Calculated properties

When Sc in place of one Si atom in the top plane of the Si-terminated C54-TiSi2(111) surface (axes a < b < c) is calculated with rev-vdW-DF2 (remark: this method missed its lab check on pure metals; the clean surface is partly reconstructed), the reaction energy ΔE for host + Sc(s) → Sc-substituted host + Si(s) is 0.07 eV and the energy change on moving the impurity to this site from an equivalent site 4.4 Å below the surface is -0.85 eV.
When stepped Ir(211) with one Ir atom at a depth of 2.2 Å replaced by Mg is calculated with RPBE on rescaled rev-vdW-DF2 geometries (remark: the same calculation in rev-vdW-DF2 missed its lab check on pure metals), the reaction energy ΔE for host + Mg(s) → Mg-substituted host + Ir(s) is -1.03 eV and the energy change on moving the impurity to this site from an equivalent site 4.6 Å below the surface is -0.54 eV.
We ran RPBE on rescaled rev-vdW-DF2 geometries on Sn in place of one Si atom in the top plane of the Ru/Si-terminated CsCl-type RuSi(110) surface (remark: the same calculation in rev-vdW-DF2 missed its lab check on pure metals) and found that its substitution energy referenced to solid α-Sn and solid Si is -0.19 eV and its energy change on moving the impurity to this site from an equivalent site 4.2 Å below the surface is -2.51 eV.
We ran r2SCAN+rVV10 on rescaled rev-vdW-DF2 geometries on Cu-substituted Mo(111) (one host atom replaced in the top layer) (remark: the same calculation in rev-vdW-DF2 missed its lab check on pure metals) and found that its reaction energy ΔE for host + Cu(s) → Cu-substituted host + Mo(s) is -0.16 eV.
When the CoSi(100) slab with one O atom substituted at the Si site 3.0 Å below its Co/Si-terminated surface (O moves off-site on relaxation) is calculated with BEEF-vdW on rescaled rev-vdW-DF2 geometries (remark: the same calculation in rev-vdW-DF2 missed its lab check on pure metals; the clean slab may be magnetic), the substitution energy ΔE_sub (O reservoir: H₂O gas minus H₂, Si reservoir: solid Si) is 3.66 eV.
When one zinc atom incorporated on the aluminum sublattice of NiAl at 2.1 Å below the Al/Ni-terminated (110) face is calculated with rev-vdW-DF2 (remark: this method missed its lab check on pure metals), the reaction energy ΔE for host + Zn(s) → Zn-substituted host + Al(s) is 0.88 eV and the energy change on moving the impurity to this site from an equivalent site 4.2 Å below the surface is 0.10 eV.
When Si in place of one Rh atom 2.3 Å below the Al/Rh-terminated RhAl(110) surface is calculated with rev-vdW-DF2 (remark: this method missed its lab check on pure metals; metastable, as a structure with a displaced host atom lies lower), the reaction energy ΔE for host + Si(s) → Si-substituted host + Rh(s) is 2.53 eV and the energy change on moving the impurity to this site from an equivalent site 4.3 Å below the surface is -0.93 eV.
When one Ag-for-Al substitution 5.8 Å deep in RuAl(100) with Al termination is calculated with rev-vdW-DF2 (remark: this method missed its lab check on pure metals), the reaction energy ΔE for host + Ag(s) → Ag-substituted host + Al(s) is 3.37 eV.